At the r²SCAN level, Au1 C2 K1 [P4/mmm] shows a volume per atom of 23 Å³ per atom.
According to r²SCAN, Cu4 Dy1 In1 [F-43m] has a ⟨V_Bader⟩(Dy) of 15.5 Å³, a ⟨V_Bader⟩(Cu) of 14.1 Å³ and a ⟨V_Bader⟩(In) of 20.1 Å³.
At the r2SCAN+rVV10 level, Ce2 K2 Pu1 S6 [C2/m] shows a net magnetization of 0.22 T and a degree of spin polarisation at the Fermi energy of 100 %.
According to r²SCAN, Pd1 Pt1 Zr2 [Amm2] has a reflectance at 450 nm of 46 %, a reflectance at 550 nm of 50 %, a reflectance at 633 nm of 55 % and a reflectance at 650 nm of 55 %.
According to r2SCAN shifted to the HSE06 gap, Cu3 S3 Y1 [P-31m] has a computed absorption threshold measured from the band-gap energy of 0.46 eV, an energy at which direct absorption first reaches 10 per micrometre of 2.89 eV, an α_direct at λ = 589 nm of 0.00 per μm and a theoretical maximum power conversion efficiency of a 0.5 μm thick solar cell from direct absorption of 7.8 %.
At the r²SCAN level, NiSbTe [Pmn21] shows a formation enthalpy of -0.2 eV/atom.
At the r²SCAN level, B2 Co2 Mg1 [Fddd] shows an unscreened Drude ħω_p of 1.70 eV, a smallest eigenvalue of the unscreened plasma frequency tensor of 0.91 eV, a position of the lowest plasmon resonance of 19.33 eV, a localised surface plasmon Q factor (−ε_1/ε_2) for 633 nm light of 0.07, an absorptance averaged over the solar spectrum in the opaque limit of 49 % and a fraction of daylight transmitted by a 10-nm-thick film of 34 %.
According to r²SCAN, VFe14Co [Cmmm] has a main component V_zz of the EFG tensor at V of 1.09 ×10²¹ V/m², a η_Q(V) of 0.71, an absolute value of the nuclear quadrupole coupling constant of vanadium of 1.36 MHz, a highest ν_NQR(V) of 0.277 MHz, a main component V_zz of the EFG tensor at Co of 1.64 ×10²¹ V/m² and a η_Q(Co) of 0.31.
According to r²SCAN, Pu2AsS [R-3m] has a volume per atom of 24 Å³ per atom.
At the r²SCAN level, Au8GaSi2 [C2/m] shows a silicon 3p occupation number per atom of 2.9 and an occupied Si 3p band centre relative to E_F of -4.67 eV.
According to r²SCAN, Li2Sc2Au2InAl [P-4m2] has a shortest Au–Al bond length of 2.75 Å, a shortest Sc–Au bond length of 2.75 Å, a shortest Li–Sc bond length of 2.78 Å and a shortest Li–In bond length of 2.85 Å.
At the r²SCAN level, Mo1 Sc1 [Imma] shows an interband ε_2 at 3 eV of 21 and an interband ε_2 at 5 eV of 11.